formula	system	theory	remark	result
SiH$_2$I$_2$ on the Si/Ti-terminated C54 TiSi$_2$(131) surface (a < b < c setting)	-	r2SCAN+rVV10//rev-vdW-DF2	the same calculation in rev-vdW-DF2 missed its lab check; an adsorbate has partly split; some starts fell apart, so it may be short-lived	chemisorption or physisorption energy (negative if bound) -2.24 eV; ΔE$_f$ (vs. HI(g), SiH$_4$(g), H$_2$(g)) -3.64 eV
gaseous Ga(NHMe)3	name: tris(methylamido)gallium	B2GP-PLYP-D3(BJ)//ωB97X-D3(BJ)	not checked against measurements	adiabatic ionization energy 7.86 eV
the aqueous cleavage of the Si-O bond of Si(OSiH3)(OH)2-OSiH3 (a cluster model of SiO2) by water (helped by F⁻)	3 further explicit waters, etchant at 1 mol/L, associative path	LC-ωPBE-D3(BJ)/SMD//B3LYP-D4	this method missed its lab check	Gibbs free energy of activation ΔG‡ at 25 °C for the greatest climb from the reactants or any previously reached minimum 76.5 kJ mol⁻¹; log10(k$_{Eyring}$/s⁻¹) per bond at 25 °C with 1 mol/L etchant -0.6
Ti-substituted Pca2₁ HfO$_2$, 6.25% of cation sites	biaxially strained (0%) (001) film, one Hf$_{30}$Ti$_2$O$_{64}$ special quasi-random supercell, monodomain state, direction 1 the long axis and direction 3 the polar axis, with P measured from fluorite	PBEsol	not checked against measurements	piezoelectric modulus d$_{33}$,f of a laterally clamped film along the surface normal -3.93 pm/V